Calculated properties

When an aluminum substitutional on magnesium in 6H-perovskite Ba3MgSb2O9 is calculated with r2SCAN with HSE06 band edges, the no. of unpaired e⁻ (charge +1) is 0.00, the no. of unpaired e⁻ (charge 0) is 1 and the no. of unpaired e⁻ (charge -1) is 0.00. We ran r2SCAN with HSE06 band edges on a nitrogen substitutional on oxygen in wolframite-type gallium tantalate [P2/c, no. 13] (4g (0.27, 0.39, 0.42)) and found that its spectral width of the emission at room temperature (e⁻ capture, initial q = 0) is 0.72 eV. When La on Ca's site in Ca4TiN4 [P-1] (site 2i at 0.26 0.77 0.52) is calculated with r2SCAN with HSE06 band edges, the (0/+) charge transition level above the VBM is 2.24 eV and the (0/+) charge transition level below the CBM is 0.24 eV. When the (010) facet of β-Mo8O23 (top layer a half-occupied layer of O, then 4 Mo, from the bulk band edges) is calculated with r2SCAN+U, the ionisation energy is 6.35 eV. We ran HSE06 on Be on B's site next to interstitial H in BN [F-43m] and found that its association energy (Be_B^{-} + H_i^{+} → (Be_B-H_i)^{0}, energy released on pairing) is 1.79 eV and its association energy (Be_B^{-} + H_i^{-} → (Be_B-H_i)^{2-}, energy released on pairing) is -0.30 eV. We ran r2SCAN+rVV10 with HSE06 band edges on a magnesium substitutional on aluminum in Al4SnSe7 [Pc, no. 7] (lattice site 2a (0.5 0.07 0.0), growth environment most favourable for its incorporation) and found that its E_form (EF at midgap) is 0.27 eV. We ran r2SCAN+rVV10 on the (101) surface of AgGaTeS [I212121] (ending in Te over Ga, from the bulk band edges) and found that its electron affinity (EA) is 4.45 eV. We ran r2SCAN with HSE06 band edges on a sulfur substitutional on selenium in BiCoSe [P213, no. 198] (optimal growth conditions for forming the defect) and found that its E_f(q = 0, EF = E_VBM) is 0.20 eV. When a gallium substitutional on silicon adjacent to a phosphorus substitutional on silicon in 4H-silicon carbide is calculated with r2SCAN, the minimum energy found with respect to the nearest pair for charge 0 and defect–defect distance 4.36 Å is 0.17 eV. When the (100) facet of B2 RuGa [Pm-3m, no. 221] (top layer a half-occupied layer of Ga, then Ru) is calculated with r2SCAN, the vacuum work function is 4.60 eV. When the (110) facet of Zr2Au2In [P4/mbm, no. 127] (top layer Zr, then Au) is calculated with r2SCAN, the vacuum work function is 3.81 eV. When the (111) facet of orthorhombic ditungsten carbide (top layer W, then W, W and 2 C) is calculated with r2SCAN, the outward relaxation of surface W atoms relative to the slab center is -0.28 Å. We ran r2SCAN+rVV10 on the (110) facet of terbium antimonide (TbSb) [Fm-3m, no. 225] (top layer TbSb, then TbSb) and found that its half the trace of the surface stress tensor (tensile positive) is 1.2 N/m. When the (110) surface of MnRhSb [F-43m] (ending in MnRhSb over MnRhSb) is calculated with r2SCAN, the outward relaxation of surface Mn atoms relative to the slab center is -0.08 Å, the outward relaxation of surface Rh atoms relative to the slab center is -0.12 Å and the outward relaxation of surface Sb atoms relative to the slab center is 0.04 Å. We ran r2SCAN+rVV10 on CrTeSe [P21/m, no. 11] and found that its monolayer total magnetic moment is 2.59 μB per formula unit, its monolayer thickness t (top to bottom atomic plane) is 3.39 Å, its interlayer spacing in the crystal is 5.90 Å and its nearest atom-pair distance across the interlayer gap is 3.59 Å. When the (101) facet of Ag3CuIn4Te8 [P-4, no. 81] (top layer Ag, then Ag and 2 Te, from the bulk band edges) is calculated with HSE06, the electron affinity (EA) is 4.36 eV. We ran r2SCAN with HSE06 band edges on a rhodium antisite on the copper site in 3R-CuRhO2 (remark: further charges may be stable) and found that its no. of unpaired e⁻ (charge +1) is 1, its no. of unpaired e⁻ (charge 0) is 0.00 and its no. of unpaired e⁻ (charge -1) is 1. When a vacancy on the cadmium sublattice in ordered Hg0.5Cd0.5O [C2/m, no. 12] (assuming phase equilibrium with the bulk decomposition products) is calculated with r2SCAN with HSE06 band edges (remark: further charges may be stable; The perfect crystal gains by a distortion that a defect or a carrier set off in the larger supercell, so it is probably unstable at 0 K, and these numbers are for the undistorted form), the E_f(q = +2, EF = E_VBM) is 4.21 eV, the E_f(q = +1, EF = E_VBM) is 5.34 eV, the E_f(q = 0, EF = E_VBM) is 4.83 eV and the E_f(q = -2, EF = E_VBM) is 6.27 eV. We ran r2SCAN on the (100) surface of ScMg5In2 [Amm2] (ending in Mg3In over ScMg2In and, on the other side, ending in ScMg2In over Mg3In) and found that its surface energy averaged over both terminations is 0.71 J/m² and its azimuthally averaged mean surface stress (tensile > 0) is 1.3 N/m. We ran HSE06 on the (10-11) facet of MgNi4O8 [R-3m, no. 166] (top layer 2 O, then 2 Ni, from the bulk band edges) and found that its ionisation energy is 8.40 eV. When the (001) facet of potassium strontium phosphate (KSrPO4) [Pnma, no. 62] (top layer Sr, then 2 O, from the bulk band edges) is calculated with HSE06, the electron affinity (EA) is -1.41 eV. When an antimony substitutional on tellurium in m-gallium telluride (4i site at (0.34, 0, 0.32)) is calculated with r2SCAN+rVV10 with HSE06 band edges, the no. of unpaired e⁻ (charge 0) is 1 and the no. of unpaired e⁻ (charge -1) is 0.00. We ran r2SCAN+rVV10 on Nb7S12 [C2/m] and found that its area-normalized exfoliation energy is 25.9 meV Å⁻², its exfoliation energy is 39 meV per atom, its exfoliation energy E_exf referenced to a more stable stacking sequence is 28.6 meV Å⁻², its Fermi-level DOS of the isolated layer is 0.49 per eV per atom and its monolayer work function is 6.21 eV. When a zirconium substitutional on dysprosium in RbDyS2 [R-3m, no. 166] (optimal growth conditions for forming the defect) is calculated with r2SCAN+rVV10 with HSE06 band edges (remark: further charges may be stable), the E_form (EF at midgap) is -0.55 eV. When Si vacancy in SnSiSe3 [P21/c] (in the growth that favours it most) is calculated with r2SCAN+rVV10 with HSE06 band edges (remark: further charges may be stable), the E_f(q = -4, EF = E_VBM) is 5.75 eV. We ran r2SCAN with HSE06 band edges on wollastonite (CaSiO3) [P-1] (remark: only lower bounds) and found that its p-type Fermi-level pinning energy relative to the valence band maximum is 0.95 eV and its n-type Fermi-level limit below the conduction band edge is 0.61 eV. We ran r2SCAN with HSE06 band edges on a carbon substitutional on nitrogen in LiBa2ReN4 [P21/m, no. 11] (site multiplicity 2, Wyckoff letter e, coordinates 0.38 0.25 0.63) and found that its (-/0) charge transition level above the VBM is 1.29 eV and its (-/0) charge transition level below the CBM is 1.53 eV. We ran HSE06 on the (100) facet of B-gadolinium oxide (top layer a half-occupied layer of O, then GdO, from the bulk band edges) and found that its electron affinity (EA) is 1.65 eV. Experiment gives Gd2O3 (Ia-3) an electron affinity of 2.5 eV. We ran r2SCAN+rVV10 on the (101) facet of ordered GeSe0.5S0.5 [P21/m, no. 11] (top layer Ge, then Ge) and found that its surface formation energy is 0.38 J/m². We ran r2SCAN on the (0001) facet of Ti8CN4 [R-3m, no. 166] (top layer a half-occupied layer of C, then 4 Ti) and found that its half the trace of the surface stress tensor (tensile positive) is 1.0 N/m. We ran r2SCAN on the (110) facet of Y6Al2O [Fm-3m, no. 225] (top layer a half-occupied layer of Y, then Y2Al2O) and found that its surface formation energy is 1.28 J/m². When the (100) surface of SnGeO3 [P21/c] (ending in O over Ge) is calculated with r2SCAN+rVV10, the cleavage energy is 12.5 meV Å⁻² and the half the trace of the surface stress tensor (tensile positive) is 0.0 N/m.